Simulation summary

| formula | space group | method | remark | enthalpy of mixing ΔH_mix from the Fm-3m end members SrO and MgO [meV atom⁻¹] |
|---|---|---|---|---|
| Sr3MgO4 | #221 | rigid-ion Morse (force field) | doubtful: the cell and its end members may not have kept one structure | 214.1 |